ωB97X-D3(BJ) gives the gas-phase oxidative addition Ir(acac)(cod) + N2H4 → Ir(acac)(NH2)2(cod) (acac: acetylacetonate, cod: 1,5-cyclooctadiene) an atomic charge of Ir in the first reactant from Hirshfeld population analysis of 0.20 e, a length of the N-N bond of the second reactant that undergoes reaction of 1.42 angstrom, a Mayer bond order for the N-N bond of the second reactant that undergoes reaction of 1.08 and a Hirshfeld stockholder charge on the N atom where the second reactant reacts of -0.23 e.
ωB97X-D3(BJ) predicts that Ir(hfac)(CO)2 + HCl → IrH(hfac)Cl(CO)2 (gas phase, oxidative addition) (hfac: hexafluoroacetylacetonate) has an atomic charge of Ir in the first reactant from Hirshfeld population analysis of 0.10 e, a length of the reacting Cl–H bond in the second reactant of 1.28 angstrom, a BO_Mayer(Cl–H) of the reacting bond in reactant 2 of 0.99 and a Hirshfeld charge on Cl in the second reactant of -0.13 e.